ωB97X-D3(BJ) run on gas-phase reaction MoCl5 + Si(NH2)4 → Mo(NH2)Cl4 + SiCl(NH2)3, second reactant: a molecular model of an amino group; surface modeled: silicon nitride finished: Mo–Cl interatomic distance for the bond that reacts in the first reactant = 2.28 Å, Mayer bond order in reactant 1 of the Mo–Cl bond involved in the reaction = 1.13, net charge on the Mo atom in reactant 1 by Hirshfeld partitioning = 0.65 e, bond distance d(Si–N) (reactant 2, reacting bond) = 1.72 Å, Mayer's bond order for the reacting silicon-nitrogen bond in the second-listed reactant = 1.18, Hirshfeld partial charge on the Si atom of the second reactant = 0.46 e
rev-vdW-DF2 with spin-orbit coupling run on 2L InSe in the parallel AbbA BccB structure, vertical pressure Pz = 2 GPa, site labels in bottom-up order, uppercase anions (remark: not checked against measurements) finished: VBM energy at 0.19 of the way from Γ to K, with the vacuum level above the slab set to zero = -5.704 eV, contribution of layer 1 from the bottom to the valence band maximum = 51 %, contribution of layer 2 from the bottom to the valence band maximum = 49 %, vacuum-aligned CBM at the Gamma point (top-side vacuum reference) = -4.884 eV, CBM weight on layer 1 from the bottom = 46 %, CBM weight on layer 2 from the bottom = 54 %
PBEsol on HSE06 geometries run on monoclinic HfO₂ (space group No. 14), interstitial tungsten atom (Wᵢ), charge -1, spin 1/2, about C1 symmetry, nucleus: O with 3 Hf at 2.13 to 2.21 Å and 1 W at 2.14 Å, 2.14 Å from the atom with the most spin finished: Fermi contact hyperfine coupling a_iso of ¹⁷O = 0.43 MHz, A_dip(¹⁷O) (A∥ = A_iso + 2A_dip) = -3.86 MHz, N↑ − N↓ in the atom's Voronoi cell = 0.038 electrons
rev-vdW-DF2 run on Cl in place of one Mo atom 2.5 Å below the Mo(111) surface (remark: this method missed its lab check on pure metals) finished: incorporation energy of Cl in place of Mo (Cl supplied by gaseous HCl minus ½ H₂, displaced atom going to crystalline Mo) = 3.92 eV, E_seg (vs. equivalent site 5.2 Å deep, negative when this site is preferred) = 0.06 eV